Calculated properties

| Crystal | Space group | System | Functional | Result |
|---|---|---|---|---|
| MgCd₂O₃ | Cc | (010)-oriented surface, 5.2 Å slab | r²SCAN | surface energy 1.17 J/m2 |
| Pt3Cu4 | I4/mmm | - | PET-OMat-S (machine-learned potential) | lowest optical phonon at the zone centre (negative if imaginary) 57.67 cm⁻¹ |